## hydroxylated (-111) face of monoclinic-phase HfO2 with singly coordinated OH at 2.3 nm⁻² and bridging OH at 2.3 nm⁻², band of the Zn-C stretch of CH2 bonded to C and Zn (one mode per cell) at the reacting site after the step O-H* + ZnEt2 → O-ZnEt* + C2H6, 1.3 nm² surface cell
r2SCAN+rVV10 results
remark: the product may have lower forms
fraction of the band's vibrational character from the assigned motion: 63 %

## single Zn atom adsorbed on a suspended 2H-WS2 monolayer
r2SCAN+rVV10 results
most stable charge state for EF at midgap: 0.00 e